{"compound": "Mg8AgZn2", "space_group": "No. 71", "method": "r2SCAN", "CIELAB lightness L*": 92, "redness (a*)": 0.00, "color parameter b*": -1, "chroma in the CIE L*a*b* colour space": 1}
{"compound": "Y2Rh2CuSi3", "space_group": "Amm2", "method": "r2SCAN", "CIELAB lightness L*": 75, "redness (a*)": 1, "color parameter b*": 11, "chroma in the CIE L*a*b* colour space": 11}
{"compound": "IrPtCu2", "space_group": "No. 166", "method": "r2SCAN", "CIELAB lightness L*": 85, "redness (a*)": 1, "color parameter b*": 4, "chroma in the CIE L*a*b* colour space": 4}
{"compound": "Y5AsP4", "space_group": "No. 71", "method": "r2SCAN", "CIELAB lightness L*": 66, "redness (a*)": 2, "color parameter b*": 1, "chroma in the CIE L*a*b* colour space": 2}
{"compound": "La3MgIn2", "space_group": "No. 164", "method": "r2SCAN", "CIELAB lightness L*": 81, "redness (a*)": -2, "color parameter b*": 0.00, "chroma in the CIE L*a*b* colour space": 2}
{"compound": "Ti4C", "space_group": "No. 166", "method": "r2SCAN", "CIELAB lightness L*": 73, "redness (a*)": 1, "color parameter b*": 0.00, "chroma in the CIE L*a*b* colour space": 1}
{"compound": "Laves phase Ti2Ni3Si", "method": "r2SCAN", "CIELAB lightness L*": 81, "redness (a*)": -1, "color parameter b*": 1, "chroma in the CIE L*a*b* colour space": 1}
{"compound": "hafnium (Hf)", "space_group": "No. 63", "method": "r2SCAN", "CIELAB lightness L*": 80, "redness (a*)": -3, "color parameter b*": 4, "chroma in the CIE L*a*b* colour space": 5}
{"compound": "Pt9Sn2Ge", "space_group": "No. 123", "method": "r2SCAN", "CIELAB lightness L*": 83, "redness (a*)": -3, "color parameter b*": 1, "chroma in the CIE L*a*b* colour space": 3}
{"compound": "NiZrSnS3", "space_group": "No. 63", "method": "r²SCAN+rVV10", "CIELAB lightness L*": 72, "redness (a*)": 2, "color parameter b*": 2, "chroma in the CIE L*a*b* colour space": 3}
{"compound": "CuAu", "space_group": "Imma", "method": "r2SCAN", "CIELAB lightness L*": 84, "redness (a*)": 1, "color parameter b*": 11, "chroma in the CIE L*a*b* colour space": 11}
{"compound": "Y2Al3Ge", "space_group": "No. 25", "method": "r2SCAN", "CIELAB lightness L*": 78, "redness (a*)": 2, "color parameter b*": 5, "chroma in the CIE L*a*b* colour space": 6}
{"compound": "SrAgGe", "space_group": "Imm2", "method": "r2SCAN", "CIELAB lightness L*": 77, "redness (a*)": -2, "color parameter b*": -5, "chroma in the CIE L*a*b* colour space": 5}
{"compound": "LaYCu4Sn4", "space_group": "No. 99", "method": "r2SCAN", "CIELAB lightness L*": 79, "redness (a*)": 0.00, "color parameter b*": 1, "chroma in the CIE L*a*b* colour space": 1}
{"compound": "Sc4CoPt3", "space_group": "No. 139", "method": "r2SCAN", "CIELAB lightness L*": 75, "redness (a*)": 5, "color parameter b*": 16, "chroma in the CIE L*a*b* colour space": 17}
{"compound": "Sr2IrAgC", "space_group": "No. 123", "method": "r2SCAN", "CIELAB lightness L*": 73, "redness (a*)": -1, "color parameter b*": 5, "chroma in the CIE L*a*b* colour space": 5}
{"compound": "PtRh3Te8", "space_group": "No. 12", "method": "r²SCAN+rVV10", "CIELAB lightness L*": 80, "redness (a*)": -1, "color parameter b*": -1, "chroma in the CIE L*a*b* colour space": 1}
{"compound": "TeSe", "space_group": "No. 63", "method": "r²SCAN+rVV10", "CIELAB lightness L*": 97, "redness (a*)": 0.00, "color parameter b*": 1, "chroma in the CIE L*a*b* colour space": 1}
{"compound": "TiNi12Sn3", "space_group": "No. 123", "method": "r2SCAN", "CIELAB lightness L*": 83, "redness (a*)": 3, "color parameter b*": 7, "chroma in the CIE L*a*b* colour space": 7}
{"compound": "CeRu3B2", "space_group": "No. 191", "method": "r2SCAN", "CIELAB lightness L*": 80, "redness (a*)": -4, "color parameter b*": 6, "chroma in the CIE L*a*b* colour space": 7}
{"compound": "Pd15In4Bi", "space_group": "P4/mmm", "method": "r2SCAN", "CIELAB lightness L*": 84, "redness (a*)": 0.00, "color parameter b*": 2, "chroma in the CIE L*a*b* colour space": 2}
{"compound": "Y2AuIn", "space_group": "No. 123", "method": "r2SCAN", "CIELAB lightness L*": 77, "redness (a*)": 0.00, "color parameter b*": 2, "chroma in the CIE L*a*b* colour space": 2}
{"compound": "BaNi2Rh", "space_group": "R-3m", "method": "r2SCAN", "CIELAB lightness L*": 80, "redness (a*)": 0.00, "color parameter b*": 2, "chroma in the CIE L*a*b* colour space": 3}
{"compound": "TaNbW2", "space_group": "F-43m", "method": "r2SCAN", "CIELAB lightness L*": 79, "redness (a*)": 0.00, "color parameter b*": 2, "chroma in the CIE L*a*b* colour space": 2}